With r²SCAN+rVV10, we obtain for the band of the antisymmetric deformation of GeH3 bonded to Ge (2 modes per cell) at the reacting site before the step GeH3* → GeH* + H2(g) (at the two atoms of one dimer (Ge-GeH3 and Ge-H)) on (001) face of silicon (2×1 structure, rest of the surface covered with H) (2.4 nm² surface cell) a harmonic wavenumber (intensity-weighted mean) of 877 cm-1 and a harmonic wavenumber with D in place of H of 623 cm-1.